Calculated properties

With rev-vdW-DF2, we obtain for HCHO* → HCO* + H* on Cp-precovered Ru(0001) (1.9 Cp/nm²) (1.59 nm² cell) (remark: a reactant or product has no intact minimum) a C-H distance in the transition state (breaking bond) of 1.57 Å, a magnitude of the transition state's imaginary frequency (rigid slab) of 690 cm-1, a net Bader charge on the adsorbate in the transition state of -0.70 e and a zero-point correction to the forward barrier of -0.07 eV.